First-principles data

- GeNiZr₄ [I422]: GGA-PBEsol mean density of states in a window of roughly ±0.2 eV centred on E_F 1.133 states/eV per atom, Hill shear modulus 31.56 GPa, modulus of elasticity (Hill average) 87.32 GPa, elastic tensor component C11 180.5 GPa, elastic tensor component C12 99.76 GPa, elastic tensor component C13 114.4 GPa